First-principles data

HSE run on Ca5Mg4V6O24 [I4_122, no. 98] finished: magnetic moment = 0.00 Bohr magnetons per atom
r²SCAN run on phi-AgIn2 [I4/mcm, no. 140] finished: magnetic moment = 0.00 Bohr magnetons per atom
r2SCAN+U run on PdMoO4 [C2/c] finished: magnetic moment = 0.00 Bohr magnetons per atom
r²SCAN run on Rb2CuP [Pnma, no. 62] finished: magnetic moment = 0.00 Bohr magnetons per atom
HSE run on Au2GaAlO4 [P-3m1, no. 164] finished: magnetic moment = 0.00 Bohr magnetons per atom
r2SCAN+U run on ZnCoVO4 [Imma, no. 74] finished: magnetic moment = 0.00 Bohr magnetons per atom
r2SCAN+rVV10 run on Sr4Be2Sb2S3 [P-3m1] finished: magnetic moment = 0.00 Bohr magnetons per atom
HSE run on LaYAl2O6 [Pmn2_1, no. 31] finished: magnetic moment = 0.00 Bohr magnetons per atom